Calculated properties

Crystal & Symmetry & Case & Functional & Remark & Solute-vacancy binding energy (positive if they attract) [eV] \\
\hline
ScAl & Pm-3m & vacancy-mediated La diffusion, on Sc's site, paired with a vacancy of Sc & r2SCAN & not checked against measurements; may not be converged with the cell's size & 0.26 \\
trinickel silicide & Pm-3m & vacancy-mediated Ga diffusion, on Ni's site, paired with a vacancy of Ni & PBEsol on r²SCAN geometries & not checked against measurements & 0.21 \\
ruthenium monosilicide & Pm-3m & vacancy-mediated W diffusion, on Ru's site, paired with a vacancy of Ru & r2SCAN & not checked against measurements; may not be converged with the cell's size & -0.17 \\
iridium monosilicide & Pnma & vacancy-mediated Ag diffusion, on Si's site, paired with a vacancy of Si, axes b < a < c & RPBE on r²SCAN geometries & not checked against measurements & 0.54 \\
tantalum carbide & Fm-3m & vacancy-mediated Na diffusion, on Ta's site, paired with a vacancy of Ta & optB86b-vdW on r²SCAN geometries & not checked against measurements & -0.18 \\
tungsten disilicide & I4/mmm & vacancy-mediated Ir diffusion, on W's site, paired with a vacancy of W & optB86b-vdW on r²SCAN geometries & not checked against measurements; may not be converged with the cell's size & 0.28 \\
nickel monosilicide & Pnma & vacancy-mediated Be diffusion, on Si's site, paired with a vacancy of Si, axes b < a < c & optB86b-vdW on r²SCAN geometries & not checked against measurements & -0.15 \\
zirconium nitride & Fm-3m & vacancy-mediated Ga diffusion, on N's site, paired with a vacancy of N & PBEsol on r²SCAN geometries & not checked against measurements & 0.18 \\